First-principles data

Calculations on oxygen-site nitrogen neighboring an indium monovacancy in bixbyite indium oxide in Ia-3, cubic (charge +1, spin 1/2, on the In site with 6 O at a mean 2.19 Å, about C1 symmetry, nucleus: In with 6 O at 2.11 to 2.39 Å, 3.55 Å from the atom with the most spin) with r2SCAN on HSE06 geometries (remark: this charge is never the stable one; the isotropic part lacks core polarization) yield a ¹¹⁵In isotropic hyperfine constant of 18.2 MHz and an anisotropic ¹¹⁵In hyperfine interaction constant b (A∥ = a + 2b) of 1.58 MHz.
With PBEsol on HSE06 geometries, we obtain for phosphorus-site carbon neighboring a phosphorus monovacancy in zinc-blende indium phosphide (charge +1, spin 1/2, about Cs symmetry, nucleus: In with 3 P at 2.53 to 2.54 Å, with the most spin) (remark: this charge is never the stable one; the isotropic part lacks core polarization) a ¹¹⁵In isotropic hyperfine constant of 483 MHz and an anisotropic ¹¹⁵In hyperfine interaction constant b (A∥ = a + 2b) of 67.3 MHz.